Calculated properties

* bare Cu(111) slab, one impact of a neutral 35 eV Ar atom, incident along the normal, on a line that passes 0.71 Å from Cu at the top and 1.90 Å from Cu at the top, slab at 0 K: r2SCAN molecular dynamics (remark: not checked against measurements; one trajectory, not a mean) final translational energy E_f of scattered Ar 5.84 eV, E_f/Ei of the scattered Ar 16.7 %, polar emission angle of reflected argon, measured from the target normal 26 degrees, scattering angle of reflected Ar relative to the incident direction 154 degrees
* bare Si0.5Ge0.5(100), with buckled dimers (p(2×2)), one impact of a neutral 50 eV Ar atom, incident at 75° from the normal, on a line that passes 1.98 Å from Ge at the top and 1.95 Å from Si 0.9 Å below the top, slab at 0 K: r2SCAN molecular dynamics (remark: not checked against measurements; the error in the total energy is over a tenth of the energy lost; one trajectory, not a mean) final translational energy E_f of scattered Ar 48.81 eV, E_f/Ei of the scattered Ar 97.6 %
* NH2- and NH-terminated a-Si3N4 (rearranged structure), one impact of a neutral 50 eV Ar atom, incident along the normal, on a line that passes 1.12 Å from N 4.2 Å below the top and 0.41 Å from Si 5.2 Å below the top, slab at 0 K: r2SCAN molecular dynamics (remark: not checked against measurements; one trajectory, not a mean; a learned potential made the glass) final translational energy E_f of scattered Ar 2.74 eV, E_f/Ei of the scattered Ar 5.5 %, polar emission angle of reflected argon, measured from the target normal 31 degrees, scattering angle of reflected Ar relative to the incident direction 149 degrees
* adsorbate-free monoclinic HfO2(-111), one impact of a neutral 35 eV Ar atom, incident along the normal, aimed at a point 0.1 Å from the middle of the widest gap between the top atoms, on a line that passes 0.30 Å from O 2.0 Å below the top and 1.78 Å from Hf 1.5 Å below the top, slab at 0 K: r2SCAN molecular dynamics (remark: not checked against measurements; one trajectory, not a mean) final translational energy E_f of scattered Ar 4.29 eV, E_f/Ei of the scattered Ar 12.3 %, polar emission angle of reflected argon, measured from the target normal 12 degrees, scattering angle of reflected Ar relative to the incident direction 168 degrees
* rearranged form of amorphous SiO2 with F, one impact of a neutral 15 eV Ar atom, incident along the normal, aimed at a point 0.1 Å from the middle of the widest gap between the top atoms, on a line that passes 1.84 Å from F 0.5 Å below the top and 1.56 Å from O 1.2 Å below the top, slab at 0 K: r2SCAN molecular dynamics (remark: not checked against measurements; the total energy wasn't well conserved; one trajectory, not a mean; a learned potential made the glass) final translational energy E_f of scattered Ar 0.40 eV, E_f/Ei of the scattered Ar 2.6 %
* F-modified Si(100) (13.5 F nm⁻² added to the bare p(2×2) buckled-dimer reconstruction), one impact of a neutral 25 eV Ar atom, incident along the normal, aimed at a point 0.1 Å from the middle of the widest gap between the top atoms, on a line that passes 1.44 Å from F 0.5 Å below the top and 0.89 Å from Si 3.5 Å below the top, slab at 0 K: r2SCAN molecular dynamics (remark: not checked against measurements; one trajectory, not a mean) final translational energy E_f of scattered Ar 0.52 eV, E_f/Ei of the scattered Ar 2.1 %, kinetic energy of the SiF2 ejected from the front 0.81 eV, exit angle of the SiF2 ejected from the front (from the normal) 5 degrees, rotational and vibrational kinetic energy of the SiF2 ejected from the front (as it comes clear) 0.15 eV, polar emission angle of reflected argon, measured from the target normal 1 degrees
* bare W(110) slab, one impact of a neutral 15 eV Ar atom, incident along the normal, on a line that passes 0.87 Å from W at the top and 0.84 Å from W 2.1 Å below the top, slab at 0 K: r2SCAN molecular dynamics (remark: not checked against measurements; one trajectory, not a mean) final translational energy E_f of scattered Ar 9.32 eV, E_f/Ei of the scattered Ar 62.2 %, polar emission angle of reflected argon, measured from the target normal 44 degrees, scattering angle of reflected Ar relative to the incident direction 136 degrees
* graphite cut parallel to the (0001) plane, one impact of a neutral 56 eV Ar atom, incident along the normal, aimed at a point 0.1 Å from the middle of the widest gap between the top atoms, on a line that passes 1.32 Å from C at the top and 1.36 Å from C at the top, slab at 0 K: r2SCAN molecular dynamics (remark: not checked against measurements; the total energy wasn't well conserved; one trajectory, not a mean) final translational energy E_f of scattered Ar 7.64 eV, E_f/Ei of the scattered Ar 13.6 %